Calculated properties

[LAK] Mg2SeTe (No. 160): formation energy per atom = -1.16 eV atom⁻¹
[SCAN+rVV10] Ag4SSe (No. 99): formation energy per atom = -0.07 eV atom⁻¹
[GGA-PBEsol] AsGaSr (No. 156): formation energy per atom = -0.71 eV atom⁻¹
[r²SCAN] Al6HfRu3Ti2 (No. 44): formation energy per atom = -0.61 eV atom⁻¹
[mBEEF] AgCaGa2Si (No. 44) (remark: doubtful: it includes the strain energy of another functional's geometry): formation energy per atom = -0.34 eV atom⁻¹
[HSE] CGe3Si2SnTa (No. 8): formation energy per atom = 0.42 eV atom⁻¹
[PET-OMat-S (machine-learned potential)] Al3As6GaIn2 (No. 156): formation energy per atom = -0.34 eV atom⁻¹
[r2SCAN+rVV10] ZnCdSb4 (Pc) (remark: doubtful: it includes the strain energy of another functional's geometry): formation energy per atom = -0.02 eV atom⁻¹